First-principles data

Ce2Al3Sn3 (Pmmm) by DFT (r2SCAN) => largest local moment 0.81 μ_B, magnetic polarization J 0.00 T, unsigned degree of spin polarisation at E_F 0.0 %, E(lowest non-FM order) − E(FM) -15 meV per magnetic atom
Ti3TaP4 (R3m) by DFT (r2SCAN) => computed bandgap energy 0.0 eV